formula	case	method	remark	¹⁷O quadrupolar coupling constant C_Q [MHz]	quadrupole asymmetry parameter η
InGaZnO₄ in the amorphous phase	O atom (bonded to 3 In and 1 Ga; 3.51 Å from the defect) at interstitial H (charge +1; as a hydroxyl; nearest metals Ga at 2.5 Å, Zn at 2.6 Å, Zn at 2.7 Å, In at 2.7 Å and Zn at 3.1 Å)	r2SCAN meta-GGA	such values missed their lab check; a learned potential made the glass	-2.75	0.74